Calculated properties

HSE06 run on MgSn3N4 (space group Pm-3m) finished: V/N = 12.6 A^3/atom
rMS-RPBEl run on Hf3ScC2Te2 (space group P-3m1, trigonal), P-3m1-ordered, unlike-pair fraction 0% (remark: doubtful: it includes the strain energy of another functional's geometry) finished: enthalpy of formation = -0.90 eV/atom